Computed values

Q: What does PET-MAD, by classical dynamics give for Cu2GeSeS2 (space group Cmc2_1, no. 36) (temperature: 1200)?
A: The mean linear thermal expansion from 300 K to 1200 K in dynamics under a universal potential is 17.5 10⁻⁶/K.